Compound  Space group  Method  Result
YCu₂  Imma  DFT (r2SCAN)  average phonon frequency of the Y atoms 122 cm⁻¹; average phonon frequency of the Cu atoms 137 cm⁻¹
ordered Cd₀.₆Zn₀.₄Te₀.₂Se₀.₈  Imm2  r²SCAN+rVV10 and r²SCAN  highest electromechanical coupling k² in the thickness-shear mode 0.9 %; maximum e31,f of a clamped film 0.16 C m⁻²; maximum thin-film energy harvesting figure of merit 0.3 GPa
BiInO₃  R3c  DFT (r2SCAN)  ε_inf 5.33; lattice contribution to the static dielectric constant 26.1; n 2.31; optical birefringence 0.079; below-gap reflectance 0.156; electronic polarisability 10.2 Å³ per formula unit
SrRuO₄  I4₁/amd  r²SCAN and HSE06  εs 9